optB88-vdW//rev-vdW-DF2 gives loss of N(CH₃)₂ from surface-bound AlH(N(CH₃)₂), giving AlH* + N(CH₃)₂*, on Al/Rh-terminated RhAl(110) (remark: this method puts whole depositions too far uphill) a surface reaction energy ΔE, each adsorbate in its own cell of 0.71 eV. r²SCAN+rVV10 gives the reaction OH* + BuSH → SBu* + H2O (BuSH = butanethiol) on native cobalt oxide, modelled as wurtzite CoO(0001) with 5.7 bridging OH/nm² (in-plane cell area 1.40 nm²) (remark: not checked against measurements) an E(adsorbed products) − E(separated reactants) of -1.32 eV, a ΔE, separated reactants → separated products of -0.52 eV and a gaseous product desorption energy of 0.80 eV.